First-principles data

The (11-20) surface of InB3P2Sb2 (space group R3m) (7.4 Å film) was studied in DFT-PBE, where its surface energy γ equals 0.55 J m-2. Within MACE-MPA-0+D3(BJ) (machine-learned potential), the (010) surface of K2Au2GeSe4 (space group Fddd) (14.0 Å film) is found to have a surface energy γ of 0.40 J m-2. Within SevenNet-0 (machine-learned potential), the (110) surface of YHg (space group Pm-3m) (7.8 Å film) is found to have a surface energy γ of 0.62 J m-2. Within PET-MAD-S 1.6 (machine-learned potential), the (010) surface of AlGaPAs (space group Pmc21) (13.6 Å film) is found to have a surface energy γ of 0.66 J m-2. The (001) surface of rutile osmium dioxide (8.0 Å film) was studied in DFT (LDA) (remark: doubtful: it includes the strain energy of another functional's geometry), where its surface energy γ equals 2.57 J m-2. Within MACE-MPA-0 (machine-learned potential), the (11-20) surface of Na2TaNbO6 (space group R-3) (11.0 Å film) is found to have a surface energy γ of 0.87 J m-2. Within PET-MAD-S 1.6+D3(BJ) (machine-learned potential), the (11-20) surface of Ga4AlP5 (space group R3m) (3.8 Å film) is found to have a surface energy γ of 0.88 J m-2. Within PET-OMAD-S (machine-learned potential), the (100) surface of TaV (space group Cmmm) (6.4 Å film) is found to have a surface energy γ of 2.74 J m-2. The (11-20) surface of PtPd2Bi3 (space group R-3c) (7.4 Å film) was studied in DFT-PBEsol, where its surface energy γ equals 0.78 J m-2. The (11-20) surface of MgZnSSe (space group R3m) (4.0 Å film) was studied in WC (remark: doubtful: it includes the strain energy of another functional's geometry), where its surface energy γ equals 0.44 J m-2. The (010) surface of FeB-type LaSi (space group Pnma) (7.9 Å film) was studied in DFT (LDA) (remark: doubtful: it includes the strain energy of another functional's geometry), where its surface energy γ equals 1.12 J m-2. The (010) surface of CuAl3 (space group C2/m) (5.6 Å film) was studied in PET-OMat-S (machine-learned potential), where its surface energy γ equals 0.99 J m-2. In experiments on HfC (phase not stated), the mean surface energy is 1.825 J/m² (1773 K, multiphase equilibrium). Within DFT-PBEsol, the (11-20) surface of hafnium monocarbide (HfC) (space group P63mc) (7.6 Å film) is found to have a surface energy γ of 0.34 J m-2. Within DFT-r2SCAN, the (100) surface of Ga5PAs2Sb2 (space group Imm2) (8.3 Å film) (remark: doubtful: it includes the strain energy of another functional's geometry) is found to have a surface energy γ of 0.62 J m-2. Within PET-MAD-S 1.6 (machine-learned potential), the (11-20) surface of TaNbC2 (space group R-3m) (4.7 Å film) is found to have a surface energy γ of 3.69 J m-2. Within PBE+D3, the (11-20) surface of In2GaAs3 (space group P3m1) (8.4 Å film) (remark: doubtful: it includes the strain energy of another functional's geometry) is found to have a surface energy γ of 0.62 J m-2.